DFT results

WC predicts that orthorhombic Hf₂PdW (No. 65) has a calculated bandgap energy of 0.0 eV.
hybrid DFT (HSE06) gives rhombohedral AsSSc₂ (No. 166) a calculated bandgap energy of 0.0 eV.